DFT results

Within LC-ωPBE, an O vacancy near the SiO2 interface on the polar faces of 4H-SiC (model 4) (3.3 Å into the amorphous SiO2 from interface 1, the Si face, (0001), of 4H-SiC against SiO2, total charge 0, reaction: Si-Si + a free H atom → Si• + H-Si, or a bridge of H) (remark: one path at one site in one model; may include a change elsewhere in the stack; not checked against measurements) is found to have an energy of the transition state relative to the neutral site alone and a free H atom of 0.07 eV and an energy of the final state relative to the neutral site alone and a free H atom of -2.40 eV.